DFT results

Formula  Symmetry  Case  Theory  Absorption edge at α = 10 μm⁻¹ [eV]  Spectral reflectance at 589 nm [%]  Real part of the complex refractive index at 589 nm  Extinction coefficient k at 589 nm  Real part of the complex refractive index at 193 nm  Extinction coefficient k at 193 nm
CaLa2TiO6  R-3, #148  -  PBEsol  3.571  17.66  2.450  0.000  2.398  0.992
sulfur trioxide  P21/c, #14  -  HSE06+D3(BJ)  8.485  5.786  1.633  0.000  1.801  0.000
ordered In0.5Al0.5Te  I4/mcm, #140  starting from the C2/c structure  r2SCAN  1.953  39.05  4.200  0.723  1.372  2.301
CN6O  Pnma, #62  -  rev-vdW-DF2  3.643  12.53  2.096  0.000  1.314  1.746